monoclinic ordered Sn0.5Ge0.5Bi2Se4 (space group Cm, No. 8), freestanding sheet, 1 layer thick
functional: vdW-DF2
E_form: -0.32 eV/atom

monoclinic MgCu2V2O8 (magnesium copper vanadium oxide) (space group C2/m, No. 12), niobium replacing vanadium, sublattice concentration 1/4
functional: HISS
remark: not the ground state
total spin magnetic moment of the cell: 4 Bohr magnetons
largest atomic spin magnetic moment: 0.766 Bohr magnetons

tetragonal Y3Au2Al intermetallic (space group P4/mmm, No. 123), neutral aluminum on the gold site, relative to the pure elements, supercell of 24 atoms
functional: WC
remark: doubtful: it includes the strain energy of another functional's geometry
energy of formation: 1.01 eV

orthorhombic Tl2PdFBr3 (space group Amm2, No. 38), sulfur replacing bromine (site 1 of 2), sublattice concentration 1/12
functional: HSE06
total spin magnetic moment of the cell: 1 Bohr magnetons

LaPt4Ga6 (space group P-6m2)
functional: SevenNet-0 (machine-learned potential)
K0: 118 GPa

rhombohedral AsP (space group R-3m, No. 166), freestanding sheet, 3L
functional: PBEsol+D3
remark: doubtful
workfunction: 3.90 eV

monoclinic Ba2Cu2HfS5 (barium copper hafnium sulfide) (space group C2/m, No. 12), (010) face, thickness t = 7.8 Å
functional: HISS
ionization potential: 5.09 eV

triclinic KMgCuS2 (potassium magnesium copper sulfide) (space group P-1, No. 2), phosphorus replacing sulfur, sublattice concentration 1/12
functional: r²SCAN
total spin magnetic moment of the cell: 1 Bohr magnetons
largest atomic spin magnetic moment: 0.247 Bohr magnetons